Computed values

AgBaSF (space group P4/nmm) by r2SCAN+rVV10 → γ_(001) for the most stable termination 0.999 J/m2
chalcopyrite GaCuS2 by r2SCAN+rVV10 → γ_(001) for the most stable termination 1.011 J/m2
cubic Zn3N2 by r2SCAN+rVV10 → γ_(001) for the most stable termination 1.467 J/m2
Bi2O2Te (space group I4/mmm) by r2SCAN+rVV10 → γ_(001) for the most stable termination 0.648 J/m2
Ca3Al2O6 (calcium aluminum oxide) (space group I4/mmm) by r²SCAN → γ_(001) for the most stable termination 1.009 J/m2
Ti3MoGa2 (space group P-3m1), face: (0 0 1) by r²SCAN → γ_(001) for the most stable termination 2.03 J/m2, electron work function ϕ of the (001) facet in its energetically favoured termination 3.87 eV
scheelite-type WPbO4 by r²SCAN → γ_(001) for the most stable termination 0.36 J/m2
Ni2TiSi (nickel titanium silicide) (space group P6_3/mmc), face: (0 0 1) by r²SCAN → γ_(001) for the most stable termination 2.31 J/m2
Nb3GaC2 (niobium gallium carbide) (space group P6_3/mmc), face: (0 0 1) by r²SCAN → γ_(001) for the most stable termination 1.84 J/m2, electron work function ϕ of the (001) facet in its energetically favoured termination 4.28 eV
ordered Mg0.25Cd0.5Zn0.25Te (space group I-4) by r2SCAN+rVV10 → γ_(001) for the most stable termination 0.466 J/m2
Y2BiO2 (yttrium bismuth oxide) (space group I4/mmm), face: (0 0 1) by r2SCAN+rVV10 → γ_(001) for the most stable termination 1.08 J/m2, electron work function ϕ of the (001) facet in its energetically favoured termination 4.94 eV
SrAu2Sn2 intermetallic (space group P4/nmm), face: (0 0 1) by r²SCAN → γ_(001) for the most stable termination 0.56 J/m2, electron work function ϕ of the (001) facet in its energetically favoured termination 4.54 eV
CuZn2InSe4 (copper zinc indium selenide) (space group I-42m) by r2SCAN+rVV10 → γ_(001) for the most stable termination 0.639 J/m2
chalcopyrite CuBSe2 by r2SCAN+rVV10 → γ_(001) for the most stable termination 0.569 J/m2
Sc3Al5O12 (space group Ia-3d) by r²SCAN → γ_(001) for the most stable termination 1.529 J/m2
HfAl4C4 (hafnium aluminum carbide) (space group P-3m1), face: (0 0 1) by r²SCAN → γ_(001) for the most stable termination 1.23 J/m2, electron work function ϕ of the (001) facet in its energetically favoured termination 4.02 eV
delafossite FeCuO2, face: (0 0 1) by r²SCAN → γ_(001) for the most stable termination 1.27 J/m2, electron work function ϕ of the (001) facet in its energetically favoured termination 6.53 eV
CaScPd2 intermetallic (space group P4/mmm), face: (0 0 1) by r²SCAN → γ_(001) for the most stable termination 0.91 J/m2, electron work function ϕ of the (001) facet in its energetically favoured termination 3.22 eV
BaLaPd2Sb2 (barium lanthanum palladium antimonide) (space group P-3m1), face: (0 0 1) by r²SCAN → γ_(001) for the most stable termination 0.77 J/m2, electron work function ϕ of the (001) facet in its energetically favoured termination 2.79 eV
Ag2BaGeS4 (space group I-42m) by r²SCAN → γ_(001) for the most stable termination 0.35 J/m2
HfTaAlC (hafnium tantalum aluminum carbide) (space group P-6m2), face: (0 0 1) by r²SCAN → γ_(001) for the most stable termination 1.82 J/m2, electron work function ϕ of the (001) facet in its energetically favoured termination 4.04 eV